Computed values

FeBr2, sheet, two layers, parallel, Br over Br; rev-vdW-DF2; vacuum work function 5.41 eV